DFT results

According to r2SCAN+rVV10, the etch step (*O)2SiF2 + CF3(g) → (*O)SiF2• + *OCF3 (CF3• breaking the Si-O back bond, from the O side; once the site has reacted with 1 HF) on amorphous SiO2 with 4.1 F per nm² (at a site where one Si atom starts bonded to F at 1.56, F at 1.57, O at 1.60, O at 1.60 Å, 1.45 nm² cell) (remark: one patch of a glass that a learned potential made; one site of one small amorphous model; the surface is metastable, as it has a lower form) has a length of the new O-C bond in the product of 1.33 Å.